Computed values

formula; space group; method; result
CaAl12O19; P63mc; r2SCAN + spin-orbit coupling; "valence spin splitting 0.00 meV; conduction spin splitting 0.00 meV"
La3Zn2Ga; Cmmm, orthorhombic; r2SCAN; "elastic constant (C11) 91.2 GPa; elastic constant (C12) 22.2 GPa; elastic constant (C13) 39.1 GPa; elastic constant (C22) 88.1 GPa; elastic constant (C23) 36.5 GPa; elastic constant (C33) 67.6 GPa"
Pb3GeO5; P21, monoclinic; r2SCAN; "nearest neighbours (Ge–O) 1.75 Å; nearest neighbours (Pb–O) 2.20 Å"
Sr2IrNbO6; Fm-3m, cubic; r2SCAN; "energy above hull 13 meV/atom; cohesive energy 6.03 eV/atom; density 7.28 g/cm³; formation energy with spin-orbit coupling -2.615 eV/atom"